Calculated properties

Crystal	Symmetry	Case	Functional	Remark	Result
orthorhombic Pd3PtNb2	Pmm2, #25	-	WC	-	density of states within about 0.2 eV of the Fermi level 0.629 states/eV per atom
1T-VTe2	P-3m1	-3% biaxial strain in the (0001) plane	r²SCAN+rVV10	doubtful	energy relative to the unstrained cell 8.791 meV/atom; mean in-plane stress, positive in tension -2.138 GPa
hexagonal WC	-	-	RPA@r²SCAN	-	energy relative to the P4/nmm structure -448.9 meV/atom
hexagonal GaZnY	P6_3/mmc, #194	-	GGA-PBEsol	-	lattice constant a 4.339 Å; lattice constant c 7.174 Å; density 6.361 g/cm³; mean distance to the nearest neighbour 2.697 Å; shortest distance from Ga to another atom 2.505 Å
cubic NaCs2NF6	Fm-3m, #225	-	HSE06 hybrid DFT	-	energy of formation -1.4 eV/atom
trigonal Ni2PtFeMn2	P3m1, #156	-	PET-OMat-S (machine-learned potential)	-	energy of formation 0.0 eV/atom
cubic In4Pt4Co4Zr3Hf	P-43m, #215	tetrahedral spin order	HSE06 hybrid DFT	-	net moment 0.0 μB/atom
tetragonal Li2MgGeS4	I-42m, #121	-	GGA-PBEsol	-	energy of formation -1.0 eV/atom
tetragonal GaCo4Fe3	P4/mmm, #123	-	MACE-MPA-0 (machine-learned potential)	-	bulk modulus 205 GPa
monoclinic C18H8N4O2	C2/m, #12	-	HSE06+D3(BJ)	doubtful: it includes the strain energy of another functional's geometry	energy of formation 0.0 eV/atom
SnGeSe2	Pmn21	-0.5% uniaxial strain along [100]	DFT-LDA	-	calculated smallest direct gap 0.922 eV
cubic BiTiBaNaO6	F-43m, #216	-1% isotropic strain within the (001) plane	DD-RSH-CAM	-	calculated band gap 3.3 eV